DFT results

r2SCAN gives Cu₂Pd₂Mn₄N (I4/mmm, tetragonal) a net magnetic moment μ of 0.1 μB/atom.
r2SCAN gives NaLiTi₃C₃N₈ (Cm, monoclinic) a net magnetic moment μ of 0.1 μB/atom.
r2SCAN+rVV10 predicts that Cs₄K₄CrO₅N₉F (P1, triclinic) has a net magnetic moment μ of 0.0 μB/atom.
r2SCAN predicts that Sr₅GeP₂ (P6₃/mmc, hexagonal) has a net magnetic moment μ of 0.0 μB/atom.